Simulation summary

WMoTeS2Se, sheet by TPSS (remark: doubtful) => ionisation energy 5.96 eV
Fr$_2$AsOF$_5$(100) slab (I4mm, no. 107), 6.4 Å thick by DFT (PBEsol) => ionisation energy 5.88 eV
Cs$_2$AgAuCl$_2$Br$_4$(100) slab (I4/mmm, no. 139), 3.8 Å thick by HSE06 hybrid DFT => ionisation energy 6.89 eV
Ba2PbF6 (Immm), (100) surface, 8.6 Å film by DFT-LDA => ionisation energy 5.93 eV
HgZn$_2$Te$_3$(11$\bar{2}$0) slab (P3m1, no. 156), 4.4 Å thick by r2SCAN meta-GGA => ionisation energy 5.51 eV
iridium tetrafluoride(010) slab (Fdd2, no. 43), 9.5 Å thick by DFT (PBEsol) => ionisation energy 7.31 eV
Rb$_5$Cl$_4$I(100) slab (I4/mmm, no. 139), 9.6 Å thick by r2SCAN meta-GGA => ionisation energy 4.92 eV
PbSnSe$_2$(11$\bar{2}$0) slab (R$\bar{3}$m, no. 166), 8.5 Å thick by r2SCAN meta-GGA => ionisation energy 4.52 eV
ScCuSnS$_3$(110) slab (Cmc2$_1$, no. 36), 3.6 Å thick by HSE06 hybrid DFT => ionisation energy 5.59 eV
Ga$_2$AlNAs$_2$(010) slab (Cm, no. 8), 7.5 Å thick by DFT (PBEsol) => ionisation energy 5.23 eV
NaIrS$_2$(11$\bar{2}$0) slab (P$\bar{3}$m1, no. 164), 7.3 Å thick by HISS => ionisation energy 5.38 eV
ScAlTa$_2$O$_8$(010) slab (Cmmm, no. 65), 10.1 Å thick by r2SCAN meta-GGA => ionisation energy 7.25 eV